Simulation summary

r2SCAN meta-GGA gives an O-vacancy defect close to the Al2O3-on-InP(001) interface (InP termination: In) (0.7 Å into the amorphous Al2O3 from interface 2, the lower cation-terminated (001) face of InP against Al2O3, at a site bonded to 2 Al + 1 In) (remark: one site in one model; one charge is only metastable; a lower structure may be missing; the same calculation in HSE06 missed its lab check) a +2/+1 trap level above the InP valence band edge of -0.07 eV and a +2/0 trap level above the InP valence band edge of -0.13 eV.